When SiMe4 adsorbed on Si(100)-(2×1), with one F on each dimer atom (molecular adsorbate, areal density 0.85 nm⁻²) is calculated with r2SCAN+rVV10, the shortest non-bonded adsorbate H to surface F distance is 2.50 Å. We ran r2SCAN+rVV10 on SiH2(NHtBu)2 adsorbed on fluorinated α-Al2O3(0001), with 15.3 bridging F per nm² (coverage 0.73 per nm², intact) and found that its shortest non-bonded adsorbate H to surface F distance is 2.48 Å. We ran r2SCAN+rVV10 on adsorption of CH4 on fluorinated anatase TiO2(101) bearing 5.2 terminal and 5.2 bridging F per nm² (molecular adsorbate, areal density 0.86 nm⁻²) and found that its shortest non-bonded adsorbate H to surface F distance is 2.54 Å and its largest change in d(C–H) from the free to the adsorbed molecule is 0.001 Å.